Computed values

[r2SCAN-D4//ωB97X-D3(BJ)] gas-phase dissociation Ir(MeCp)(CO)2 → Ir(MeCp)(CO) + CO (remark: not checked against measurements; a ground state's spin is unsure): 0 K bond dissociation energy = 3.09 eV
[ωB97M-V//ωB97X-D3(BJ)] the gas-phase dissociation WPhF5 → WF5 + Ph (remark: not checked against measurements): 0 K bond dissociation energy = 2.38 eV
[PBE0-D3(BJ)//ωB97X-D3(BJ)] gas-phase dissociation Te(SiMe3)F → Te(SiMe3) + F (remark: not checked against measurements): 0 K bond dissociation energy = 3.32 eV
[PBE0-D3(BJ)//ωB97X-D3(BJ)] W(CO)4(PH3)(g) dissociating to W(CO)3(PH3)(g) and CO(g) (remark: not checked against measurements): 0 K bond dissociation energy = 2.08 eV
[B2GP-PLYP-D3(BJ)//ωB97X-D3(BJ)] gas-phase dissociation AlH(nBu) → AlH + nBu (remark: not checked against measurements): 0 K bond dissociation energy = 1.77 eV
[B2GP-PLYP-D3(BJ)//ωB97X-D3(BJ)] gas-phase dissociation PH2(vinyl) → PH2 + C2H3 (remark: not checked against measurements): 0 K bond dissociation energy = 3.39 eV
[ωB97M-V//ωB97X-D3(BJ)] gas-phase bond fission of BH(PH3) yielding B(PH3) + H (remark: not checked against measurements; a ground state's spin is unsure): 0 K bond dissociation energy = 3.88 eV
[B2GP-PLYP-D3(BJ)//ωB97X-D3(BJ)] gas-phase bond fission of LaO(OH) yielding La(OH) + O (remark: not checked against measurements): 0 K bond dissociation energy = 7.12 eV
[r2SCAN-D4//ωB97X-D3(BJ)] RuCl(OH)(g) dissociating to RuCl(g) and OH(g) (remark: not checked against measurements): 0 K bond dissociation energy = 3.97 eV
[r2SCAN-D4//ωB97X-D3(BJ)] gas-phase dissociation SiMe(OMe) → SiMe + OCH3 (remark: not checked against measurements): 0 K bond dissociation energy = 4.46 eV
[r2SCAN-D4//ωB97X-D3(BJ)] gas-phase dissociation ZrCl2(OEt) → ZrCl(OEt) + Cl (remark: not checked against measurements; a ground state's spin is unsure): 0 K bond dissociation energy = 5.40 eV
[PBE0-D3(BJ)//ωB97X-D3(BJ)] gas-phase dissociation SnMe(NMe2)2 → Sn(NMe2)2 + CH3 (remark: not checked against measurements): 0 K bond dissociation energy = 0.99 eV
[r2SCAN-D4//ωB97X-D3(BJ)] gas-phase dissociation Zr(MeCp)2Me → Zr(MeCp)2 + CH3 (remark: not checked against measurements): 0 K bond dissociation energy = 2.76 eV
[CCSD(T)//ωB97X-D3(BJ)] gas-phase bond fission of InH(OH) yielding In(OH) + H (remark: not checked against measurements): 0 K bond dissociation energy = 0.81 eV
[ωB97M-V//ωB97X-D3(BJ)] SiCl2(PH3)(g) dissociating to SiCl2(g) and PH3(g) (remark: not checked against measurements): 0 K bond dissociation energy = 0.25 eV
[CCSD(T)//ωB97X-D3(BJ)] the gas-phase dissociation AlMe(SiH3) → AlMe + SiH3 (remark: not checked against measurements): 0 K bond dissociation energy = 1.40 eV